Formula  Symmetry  Case  Theory  Remark  Result
indium zinc oxide (amorphous, 1 In per 1 Zn)  -  Zn atom (bonded to 4 O; 3.23 Å from the defect) at an O vacancy with one H 2.2 Å away (charge -1; as H on metal; the missing O was bonded to 2 In and 1 Zn; the metals nearest to the vacant site are In at 1.6 Å, In at 1.8 Å, Zn at 2.3 Å, In at 3.2 Å and In at 3.3 Å)  DFT-r2SCAN  such values missed their lab check; a learned potential made the glass; the structure isn't a minimum in HSE06; it may ionize in a larger cell; metals trap two of the electrons, and in HSE06 such forms are almost never as stable as charge +1  quadrupole coupling C_Q of ⁶⁷Zn 29.4 MHz; field-gradient asymmetry η 0.05
reaction NiO(iPr-dad)* → Ni(iPr-dad)* + O* on Ni(111)  -  iPr-dad: 1,4-diisopropyl-1,4-diazabutadiene  optB88-vdW//rev-vdW-DF2  the same calculation in rev-vdW-DF2 missed its lab check; the saddle has no imaginary mode on a rigid slab  activation barrier from the adsorbed reactant 0.45 eV
N6 Ta5  No. 193  fluorine at an interstitial site, P_F2 = 1 bar, solid solution only, compounds not considered  r2SCAN+rVV10 on rescaled r2SCAN geometries  not checked against measurements; the real crystal is probably full of vacancies, unlike this ideal one; beyond the dilute limit, so only a formal value  log10 of the solubility in F atoms per host atom (100 °C) 0.7; log10 of the solubility in F atoms per host atom (400 °C) -1.7
Ru at the coherent interface of Rh(111) with Ru(0001)  -  on the Rh site 3.3 Å from the interface, 1 solute atom per 0.75 nm², 1:1 surface cell match, 0° rotation, Ru strained by -0.6% and -0.6%  DFT-r2SCAN  not checked against measurements; an idealized interface, with no sites tried inside the Ru  segregation energy from a substitutional site in bulk Rh (negative if bound) 0.08 eV
polar o-phase (Pca21) ZrO2 containing uncompensated O vacancies at a site concentration of 3.12%  -  (111) thin film, ε_biaxial = +2%, Zr32O62 supercell, coherent switching via Pbcm with oxygen passing through the cation layers  r2SCAN+rVV10  -  volume per cation site (at the transition state) 33.82 Å³; calculated band gap (at the transition state) 1.90 eV
SiFCH3(ads) on Pt(111)  -  -  rev-vdW-DF2  -  net Bader charge on the adsorbate 1.03 e; work function change on adsorption (one adsorbate per 1.29 nm²) -0.30 eV; highest harmonic wavenumber of the adsorbate 3019 cm-1
moly disilicide  No. 139  vacancy-assisted rhodium migration, occupying the Mo lattice site, associated with a missing Mo atom  optB86b-vdW on r2SCAN geometries  the same calculation in r2SCAN missed its lab check; may not be converged with the cell's size; an upper bound  activation energy of diffusion at a fixed vacancy concentration 5.47 eV
Si3H8* + Cl* → SiH3SiH2SiH2* + HCl* at the Si-terminated (111) facet of NiSi2 with 8.7 Cl per nm² already preadsorbed  -  A = 1.15 nm²  r2SCAN+rVV10//rev-vdW-DF2  not checked against measurements; the surface itself rearranges; the layer rearranges into a higher form than its reference, and a lower one may exist  reaction energy (each species adsorbed separately) 0.64 eV
amorphous SiO2 with 4.1 OH per nm²  -  reaction O-Si(NCO)3* + H2O → O-Si(NCO)2(OH)* + HNCO (co-reactant's ligand exchange; following O-H* + Si(NCO)4 → O-Si(NCO)3* + HNCO; the grafted Si is bonded to one O of the surface), 1.45 nm² cell  HSE06-D3(BJ)//r2SCAN+rVV10  one patch of a glass that a learned potential made  calculated gap of the thin slab with its surface states (before the step) 7.03 eV; highest occupied level of the slab (before the step, relative to vacuum) -8.86 eV; lowest unoccupied level of the slab (before the step, relative to vacuum) -1.83 eV; calculated gap of the thin slab with its surface states (at the transition state) 6.39 eV; calculated gap of the thin slab with its surface states (after the step, with any gaseous product gone) 7.37 eV; highest occupied level of the slab (after the step, with any gaseous product gone, relative to vacuum) -8.93 eV
intact Hf–O bond near the interface of non-crystalline HfO2 on a monolayer of MoS2  -  2.1 Å into the amorphous HfO2 from interface 1, total charge 0, reaction: Hf-O + HF → Hf-F + H-O  HSE06+D3(BJ)  one path at one site in one model; not checked against measurements  energy of the final state relative to the neutral site alone and HF in the gas -1.04 eV
*Hf(NH)F → *HfNF + *H on the Hf/N-terminated HfN(100) facet  -  -  RPBE//rev-vdW-DF2  the barrier may be too low, as DFT didn't follow the whole path  activation barrier from the adsorbed reactant 1.21 eV
clean Ge(100)-p(2×2) with asymmetric dimers  -  etch step COF2(g) → COF (on 1 Ge) + F (on 1 Ge) (COF2 breaking its C-F bond), in-plane cell area of 1.28 nm²  r2SCAN+rVV10  the saddle covers only a later part of the step  change in the cell's outward dipole (at the transition state, from the surface before the step) -0.31 e Å; Hirshfeld charge of the reacting C atom (at the transition state) 0.17 e; Hirshfeld charge of the reacting F atom (at the transition state) -0.18 e
monoclinic gallium sesquioxide  -  defect pair of a missing oxygen atom and nitrogen at the oxygen position, first O site 4-coordinate by Ga, mean 2.01 Å, second O site 3-coordinate by Ga, mean 1.87 Å, spin-only moments 0 μB (charge +3) and 1 μB (charge +2)  DFT-HSE06  a lower electronic state was found; the pair isn't bound at some charges; such values missed their lab check  relaxation energy (charge +3, from the geometry of charge +2) 2.32 eV; Huang Rhys factor (charge +3, from the geometry of charge +2) 31; effective phonon energy (charge +3, along the +3/+2 configuration coordinate) 74 meV; effective phonon energy (charge +2, along the +3/+2 configuration coordinate) 34 meV
bare TiN(100) surface  -  one impact of a neutral 25 eV Kr atom, 0° incidence (along the surface normal), flight line 1.08 Å from N at the top and 1.12 Å from Ti 0.2 Å beneath the top, slab temperature 0 K, depth = distance below the highest host atom, negative if above  r2SCAN molecular dynamics  one trajectory, not a mean  gain in potential energy (at 261.1 fs) 6.37 eV
amorphous InGaZnO_x (In/Ga/Zn molar ratio 2/3/1)  -  O atom (bonded to 1 In, 1 Ga and 1 Zn; 3.01 Å from the defect) at an O vacancy with one H 2.5 Å away (charge -1; as H on metal; the missing O was bonded to 2 In, 1 Ga and 1 Zn; the metals nearest to the vacant site are In at 1.6 Å, Ga at 1.7 Å, Zn at 2.3 Å, In at 2.6 Å and In at 3.5 Å)  LAK on r2SCAN geometries  such values missed their lab check; a learned potential made the glass; metals trap two of the electrons, and in HSE06 such forms are almost never as stable as charge +1  quadrupole coupling C_Q of ¹⁷O 4.98 MHz
GaAs(110) with 1 ML OH atop surface Ga and 1 ML H atop surface As (one per site)  -  band of the antisymmetric C-H stretch of CH3 bonded to Si (6 modes per cell) at the reacting site after the step O-H* + SiMe3(NMe2) → O-SiMe3* + HNMe2, simulation cell of 1.4 nm²  rev-vdW-DF2  the product may have lower forms  mean length of the stretching bonds 1.104 Å
rutile tin(IV) oxide  -  rhenium at the tin position, charge +2, spin 1/2, about D2h symmetry, nucleus: Sn with 6 O at 2.04 to 2.17 Å, 3.76 Å from the atom with the most spin, mean of 4 alike  r2SCAN on HSE06 geometries  the isotropic part lacks core polarization  isotropic ¹¹⁹Sn hyperfine coupling a -107 MHz; axial ¹¹⁹Sn hyperfine coupling b (A∥ = a + 2b) -5.25 MHz
gaseous MoO  -  name: molybdenum monoxide  CCSD(T)//ωB97X-D3(BJ)  a ground state's spin is unsure  adiabatic electron affinity 1.24 eV
aluminium nitride  -  defect pair of magnesium at the aluminum position and lithium at the aluminum position, charge -1, spin 1, about Cs symmetry, nucleus: N with 3 Al at 1.90 to 1.91 Å and 1 Li at 2.23 Å, 3.48 Å from the atom with the most spin  DD-PBE0 on HSE06 geometries  -  isotropic ¹⁴N hyperfine coupling a 10.1 MHz; axial ¹⁴N hyperfine coupling b (A∥ = a + 2b) 17.6 MHz; quadrupole coupling eQVzz/h of ¹⁴N 5.57 MHz; net spin on the atom (in its Voronoi cell) 0.757 electrons
reaction Ir(MeCp)(cod)* → Ir(cyclo[C(CH2)CHCHCHCH])(cod)* + H* on Ir(111) precovered with 3.7 NH per nm²  -  1.61 nm² cell, cod: 1,5-cyclooctadiene  RPBE//rev-vdW-DF2  the layer has a lower arrangement that the search missed; the search may have missed a lower arrangement of the layer; any barrier to entering the layer is left out  energy of the transition state relative to the gas-phase reactant 1.98 eV
GaF3(01-12) at its fivefold site  -  ligand transfer F* + SiCl(CH3)3 → Cl* + SiF(CH3)3, which hands Cl to a top Ga atom (originally bonded to 5 F), cell area 2.01 nm²  HSE06-D3(BJ)//r2SCAN+rVV10  r2SCAN+rVV10 missed its lab check on barriers; a lower path may exist; a more strongly bound state lies off this path; the ligand ends on another atom  overall barrier (largest rise from any state to a later one, desorption included) 0.77 eV
HfF3* dissociation to HfF2* + F* over Si-terminated HfSi(210) (lattice constants b < c < a)  -  -  r2SCAN+rVV10//rev-vdW-DF2  the same calculation in rev-vdW-DF2 missed its lab check  activation barrier from the adsorbed reactant 1.37 eV
wurtzite GaN  P63mc  interstitial Na, charge +1, no free-carrier scattering, 1e20 defects/cm³  r2SCAN + T-matrix and Boltzmann transport  this method missed its lab check on dopants that give free carriers; the defect's scattering is probably a little low  lattice thermal conductivity at 300 K (perpendicular to c) 146 W/(m K); lattice thermal conductivity at 300 K (along c) 140 W/(m K)
P at the Σ19 (331)[1-10] symmetric tilt grain boundary in fcc Cu  -  one solute atom per 1.11 nm²  DFT-PBEsol  only its sign in r2SCAN was checked against measurements  Rice-Wang change in the work of separation per solute atom (negative if embrittling) (solute at its most stable site on either fracture surface) -0.78 eV